Simulation summary

Crystal; Space group; System; Functional; Remark; Result
VReCoPt; P2/m; -; MACE-MPA-0 (machine-learned potential); -; incompressibility 271 GPa
RuZn2Si; P63/mmc; (10-10) surface, t_film = 6.9 Å; r2SCAN+SOC; -; E_vac − E_F 4.19 eV
TiCu8; I4/mmm; -; DFT (r2SCAN); -; electronic density of states near the Fermi level (within about 0.4 eV) 0.617 states/eV per atom
BaInO3; Pm-3m; -; DFT (r2SCAN); -; electronic density of states near the Fermi level (within about 0.4 eV) 0.880 states/eV per atom
HfFe5; F-43m; Ni atom occupying a Fe lattice site (Ni_{Fe}) (16-fold site), 1-in-20 replacement; DFT (r2SCAN); -; "lattice parameter along the a axis 6.830 Å; mean distance between the dopant and its 16 nearest neighbours 2.868 Å; relative change in volume per atom -0.387 %"
Ag3Pt2Cu3; C2/m; -; PET-OMat-S (machine-learned potential); -; E_form 0.02 eV atom⁻¹
ScZr5N6; C2/m; Sn atom occupying a Zr lattice site (Sn_{Zr}) (site 3 of 3), 1-in-15 replacement; PET-OMat-S (machine-learned potential); -; substitution energy E_sub 6.13 eV
ScBiTe3; -; neutral Sc on the Bi site (Sc_{Bi}) in a sheet, relative to the pure elements, supercell of 35 atoms; DFT (r2SCAN); -; defect formation enthalpy ΔH_f -2.95 eV
Hf5Ge3; P63/mcm; W atom occupying a Ge lattice site (W_{Ge}), 1-in-12 replacement; hybrid DFT (HSE06); doubtful; substitution energy E_sub 3.00 eV
ScO2; C2/m; (010) surface, t_film = 6.7 Å; hybrid DFT (HSE06); -; calculated E_g 4.32 eV
BaAu2SnSe4; I222; -; PET-OMat-S (machine-learned potential); -; average volume per atom 30.6 A^3/atom
FrCuAs; C2/m; -; hybrid DFT (HSE06); -; calculated E_g 0.00 eV
MgY3Sc3Se8; R-3m; neutral Sc on the Se site (Sc_{Se}) (5-fold site), relative to the pure elements, supercell of 30 atoms; BEEF-vdW; doubtful: it includes the strain energy of another functional's geometry; defect formation enthalpy ΔH_f 3.66 eV
Mg5Ni; P4/mmm; -; EAM (force field); doubtful: it relaxed to a cell whose proportions differ from the given one's by over 8%; average volume per atom 20.8 A^3/atom
PdNiAu6; I4/mmm; (100) surface, t_film = 10.1 Å; DFT-PBEsol; -; E_vac − E_F 5.30 eV
ScPdAg; I4mm; -; DFT (LDA); -; electronic density of states near the Fermi level (within about 0.4 eV) 0.545 states/eV per atom
ZrCo2Ni4; -; (101) film, about 11 Å thick (on the ordered crystal's own axes), with Pt for the outermost Ni; hybrid DFT (HSE06); -; calculated E_g 0.00 eV
ordered Ba0.5Sr0.5; P-3m1; (10-10) surface, t_film = 11.0 Å; WC; -; E_vac − E_F 2.39 eV
MgFe3C; Pm-3m; neutral Mg monovacancy (V_{Mg}), supercell of 35 atoms; DFT-PBEsol; -; "average displacement of first-nearest-neighbor atoms away from the defect site -0.047 Å; maximum atomic displacement in the host lattice 0.047 Å"
Pd2P; Cmc21; Te atom occupying a P lattice site (Te_{P}) (9-fold site), x_Te = 8.33%; BEEF-vdW; -; electronic density of states near the Fermi level (within about 0.4 eV) 0.347 states/eV per atom
Mg6Sn5Bi; C2/m; Sb atom occupying a Sn lattice site (Sb_{Sn}) (site 3 of 3), 1-in-10 replacement; hybrid DFT (HSE06); -; substitution energy E_sub -0.11 eV
MgZnSe2; Pna21; -; DFT (r2SCAN); -; m_h* (harmonic average over directions) 0.463 mₑ
PbSnTe2; Amm2; two-dimensional (2D) nanosheet, 1-layer-thick film; HSE06@PBE; doubtful; E_vac − E_CBM 3.05 eV
chalcostibite CuSbS2; -; C atom occupying a S lattice site (C_{S}) (3-fold site), 1-in-16 replacement; r2SCAN+SOC; -; substitution energy E_sub 4.24 eV